| Formula | Space group | Functional | Density of states N(E) averaged over approximately EF ± 0.2 eV [states/eV per atom] | Arithmetic mean of the Voigt and Reuss shear moduli [GPa] | VRH Young's modulus [GPa] | ν (Hill average) | Polycrystalline longitudinal elastic wave velocity vl [km/s] | S-wave velocity of the polycrystalline material [km/s] |
|---|---|---|---|---|---|---|---|---|
| Ru₃Co₂Al₅ | No. 10 | DFT-PBEsol | 0.679 | 116.5 | 294.2 | 0.263 | 6.996 | 3.969 |